* Si28B6P4O75 model of BPSG with three B and two P for every 14 Si, reaction B-O + HF → B-F + H-O of one molecule with one B-O bond, at one 1.37 Å bond picked for a low transition state, with the attacked B bonded to 3 O, and the leaving O to 1 B and 1 Si at an angle of 127° to the bond, before the molecule comes: r²SCAN+rVV10 (remark: the glass is a bond-switching model) q_Bader(attacked B) 2.43 e, Bader effective charge of the departing O atom -1.62 e